Simulation summary

We ran RPBE//rev-vdW-DF2 on the reaction Rh(acac)(cod)* → Rh(acac)* + cod* on Rh(211) precovered with 11.2 H per nm² (1.78 nm² cell, acac: acetylacetonate, cod: 1,5-cyclooctadiene) (remark: a lower path may have been missed; only an estimate, as no saddle converged; the reactant is unbound in this method, so this means little) and found that its activation barrier from the adsorbed reactant is 0.52 eV.

We ran RPBE//rev-vdW-DF2 on *CH3CH2I → *CH2CH2I + *H on Ir(111) predosed with iodine to 4.8 atoms nm⁻² (slab cell with a surface area of 1.03 nm²) (remark: the layer rearranges into a higher form than its reference, and a lower one may exist; the reactant is unbound in this method, so this means little) and found that its activation barrier from the adsorbed reactant is 1.36 eV.

We ran optB88-vdW//rev-vdW-DF2 on the reaction MoOF4* → MoF4* + O* on Mo(110) precovered with 10.7 Si per nm² (1.12 nm² cell) (remark: the same calculation in rev-vdW-DF2 missed its lab check on clean surfaces' barriers; the path may rise further; only an estimate, as no saddle converged; further bonds break past the saddle) and found that its activation barrier from the adsorbed reactant is 0.29 eV and its energy of the transition state relative to the gas-phase reactant is -0.67 eV.

When the reaction Ru(CH3NC(CH3)NCH2)(Me-amd)* → Ru(Me-amd)* + CH3NC(CH3)NCH2* on Al/Ru-terminated RuAl(110) (Me-amd: N,N'-dimethylacetamidinate) is calculated with r2SCAN+rVV10//rev-vdW-DF2 (remark: the same calculation in rev-vdW-DF2 missed its lab check; the barrier may be too low, as DFT didn't follow the whole path; the barrier may be far too high, as the path may not begin at the reactant's lowest pose; the slab's lower magnetic state isn't used), the activation barrier from the adsorbed reactant is 1.77 eV.